| formula | space group | case | method | remark | result |
|---|---|---|---|---|---|
| orthorhombic CoNiSi | Pnma | Mo dopant on a Co site (MoCo), 12.5% Mo doping | DFT (PBEsol) | - | density of states within about 0.4 eV of the Fermi level 0.830 states/eV per atom |
| HfTaS2Te2 | P3m1 | - | DFT-LDA | - | density of states within about 0.4 eV of the Fermi level 0.474 states/eV per atom |
| trigonal TaW<sub>2</sub>MoP<sub>4</sub> | P3m1 | B dopant on a P site (BP) (next to 3 Mo and 3 W), 1-in-16 replacement | DFT (PBEsol) | - | density of states within about 0.4 eV of the Fermi level 0.393 states/eV per atom |
| monoclinic RhAgTe<sub>4</sub> | P2/m | Cd dopant on an Ag site (CdAg), 1-in-4 replacement | DFT-LDA | - | density of states within about 0.4 eV of the Fermi level 0.414 states/eV per atom |
| Au3In4Sn2 | P-3m1 | neutral Sn vacancy, 36-atom cell | r2SCAN meta-GGA | - | density of states within about 0.4 eV of the Fermi level 0.360 states/eV per atom |
| ScFe5Ga7 | Cm | neutral Sc-on-Ga antisite (next to 5 Fe, 5 Ga and 2 Sc), 26-atom cell | r2SCAN+rVV10 | - | density of states within about 0.4 eV of the Fermi level 0.453 states/eV per atom; spin polarisation near the Fermi level -14.12 %; net spin moment of the cell 21.03 μB; largest spin moment on one atom 2.679 μB |
| Mg2Au9Zn | P4/mmm | Hg substituting for Au (site 1 of 4), 1 in 18 | r2SCAN+SOC | doubtful | density of states within about 0.4 eV of the Fermi level 0.285 states/eV per atom |
| rhombohedral Ti<sub>2</sub>Co<sub>3</sub>Ni | R-3m | Hf dopant on a Ti site (HfTi), 1-in-8 replacement | MVS | doubtful: the cells may be in different spin or electronic states, so their differences needn't come from the stated change | density of states within about 0.4 eV of the Fermi level 1.107 states/eV per atom |
| cubic AuAl<sub>7</sub> | Fm-3m | - | DFT-LDA | doubtful | density of states within about 0.4 eV of the Fermi level 0.374 states/eV per atom |
| orthorhombic Ge<sub>2</sub>Si<sub>2</sub>C | Imm2 | - | GFN1-xTB (tight binding) | - | density of states within about 0.4 eV of the Fermi level 0.131 states/eV per atom |
| CsCl-type CoSi | - | - | optB88-vdW | - | density of states within about 0.4 eV of the Fermi level 0.692 states/eV per atom; spin polarisation near the Fermi level -35.61 %; largest spin moment on one atom 0.477 μB |
| Ca2AgTeO6 | P1 | neutral Ag interstitial, 30-atom cell | HSEsol+SOC | - | density of states within about 0.4 eV of the Fermi level 0.164 states/eV per atom |
| hexagonal SrCuAs | P-6m2 | - | MS2 | - | density of states within about 0.4 eV of the Fermi level 0.234 states/eV per atom |
| monoclinic Co<sub>5</sub>Pt<sub>3</sub>Ge<sub>4</sub> | Pm | - | r2SCAN meta-GGA | - | density of states within about 0.4 eV of the Fermi level 0.486 states/eV per atom; spin polarisation near the Fermi level -24.84 %; largest spin moment on one atom 1.608 μB |
| Y2Au4Zn5 | Fmmm | neutral Au-on-Zn antisite (site 3 of 3), 33-atom cell | HSE06 hybrid DFT | - | density of states within about 0.4 eV of the Fermi level 0.299 states/eV per atom |
| tetragonal W<sub>2</sub>B | I4/mcm | neutral vacant W site (VW), periodic cell with 24 atoms | DFT (PBEsol) | - | density of states within about 0.4 eV of the Fermi level 0.494 states/eV per atom |